When Sb substituting for S in 1T-NbS2 (space group P-3m1) (1 in 18) is calculated with r2SCAN+rVV10 (remark: doubtful: it includes the strain energy of another functional's geometry), the ΔE<sub>sub</sub> is 2.12 eV.
When substitutional Pb on the Sn site (PbSn) in CaPd<sub>2</sub>Sn (space group P6<sub>3</sub>/mmc) (1 out of 8) is calculated with SevenNet-l3i5 (machine-learned potential), the ΔE<sub>sub</sub> is 0.73 eV.
We ran MACE-MPA-0 (machine-learned potential) on Li substituting for Cu in Pt7Cu (space group Fm-3m) (1 in 4) and found that its ΔE<sub>sub</sub> is -1.35 eV.
We ran r2SCAN+D3(BJ) on substitutional Pd on the Ag site (PdAg) (next to 5 Ag and 7 Pt) in Pt<sub>7</sub>Ag<sub>5</sub> (space group P2/m) (1 out of 10) and found that its ΔE<sub>sub</sub> is -0.19 eV.
When Re substituting for Pb in PbO2 (space group Pnma) (1 in 8) is calculated with hybrid DFT (HSE06) (remark: doubtful: it includes the strain energy of another functional's geometry), the ΔE<sub>sub</sub> is -4.10 eV.
When substitutional Ru on the Cu site (RuCu) in stannite copper zinc germanium selenide (1 out of 8) is calculated with DFT (r2SCAN), the ΔE<sub>sub</sub> is 2.01 eV.
We ran BEEF-vdW on substitutional As on the Si site (AsSi) in CaZn<sub>2</sub>Si<sub>2</sub> (space group I4/mmm) (1 out of 10) (remark: doubtful: it includes the strain energy of another functional's geometry) and found that its ΔE<sub>sub</sub> is 0.00 eV.
When substitutional Ag on the Cu site (AgCu) (10-fold site) in Ir<sub>2</sub>Cu<sub>3</sub>Al<sub>5</sub> (space group C2/m) (1 out of 12) is calculated with DFT-PBEsol, the ΔE<sub>sub</sub> is 0.53 eV.
We ran r2SCAN+D3(BJ)-ATM on Ba substituting for Na in NaC (space group Immm) (1 in 16) and found that its ΔE<sub>sub</sub> is 0.87 eV.
When substitutional Ag on the Zn site (AgZn) in ZnInPS (space group R3m) (1 out of 7) is calculated with DFT-PBEsol, the ΔE<sub>sub</sub> is 1.50 eV.
We ran DFT (LDA) on substitutional Pb on the Bi site (PbBi) in bismuth oxytelluride (space group I4/mmm) (1 out of 10) (remark: doubtful: it includes the strain energy of another functional's geometry) and found that its ΔE<sub>sub</sub> is 0.17 eV.
We ran DFT-PBEsol on substitutional P on the Se site (PSe) in a sheet of titanium diselenide (1 out of 24) and found that its ΔE<sub>sub</sub> is 1.54 eV.
We ran DFT (r2SCAN) on substitutional Hg on the Zn site (HgZn) in Y<sub>4</sub>CuZn<sub>2</sub>Ga (space group R-3m) (1 out of 8) and found that its ΔE<sub>sub</sub> is -0.33 eV.
When substitutional S on the Te site (STe) (site 1 of 3) in Sc<sub>4</sub>SiTe<sub>3</sub> (space group P2/c) (1 out of 12) is calculated with r2SCAN+SOC (remark: doubtful: it includes the strain energy of another functional's geometry), the ΔE<sub>sub</sub> is -1.27 eV.
We ran r2SCAN+D3(BJ)-ATM on B substituting for Zn in Ga2Zn3Se6 (space group R3, rhombohedral) (1 in 9) and found that its ΔE<sub>sub</sub> is 3.40 eV.
When substitutional Cd on the Al site (CdAl) in Mn<sub>2</sub>CoAl (space group F-43m) (1 out of 8) is calculated with MACE-MPA-0+D3(BJ) (machine-learned potential), the ΔE<sub>sub</sub> is 2.78 eV.